Simulation summary

DFT-PBE gives a nanosheet of ordered Sb<sub>2</sub>Se<sub>0.5</sub>Te<sub>2.5</sub> (biaxial strain ε<sub>∥</sub> = +1%) an EA of 4.58 eV.
DFT-PBEsol predicts that ordered Si<sub>0.5</sub>Ge<sub>0.5</sub> [Imm2, no. 44] (uniaxial strain ε = +1.6% along [100]) (remark: doubtful: the gap is so narrow that the bands may be inverted) has an electron effective mass of 0.29 m_0.
PET-OMat-S (machine-learned potential) gives Hf3N2O3 [Cmcm] (at 4 GPa) a V/N of 13.8 A^3/atom.
SevenNet-0 (machine-learned potential) predicts that ordered Sn<sub>0.375</sub>Ge<sub>0.375</sub>Si<sub>0.25</sub> [P3m1, no. 156] has a ΔE<sub>f</sub> of 0.09 eV per atom.
DFT-HSE06 gives tetragonal HfO<sub>2</sub> a calculated E<sub>g</sub> of 6.30 eV. Experiment gives HfO2 (phase not stated) a band gap of 5.9 eV.
rVV10 predicts that TiPBr [P-6m2, no. 187] (+1.5% (0001) biaxial strain, out-of-plane dimension fixed) has a softest optical mode frequency at q = 0 (negative if unstable) of 12.62 cm⁻¹.
DFT-PBEsol gives Al<sub>4</sub>Rh [I4/m, no. 87] a ρ<sub>calc</sub> of 4.800 g/cm3, an avg. NN distance r<sub>NN</sub> of 2.694 Å, a cell parameter a of 6.156 Å, a c-axis length of 3.849 Å and an average distance from the Rh site to its 12 nearest neighbors of 2.736 Å.
DFT-PBEsol gives NbVLi<sub>2</sub>O<sub>6</sub> [R-3, no. 148] (keeping the Li<sub>2</sub>TaNbO<sub>6</sub> lattice) an electron effective mass of 0.52 m_0.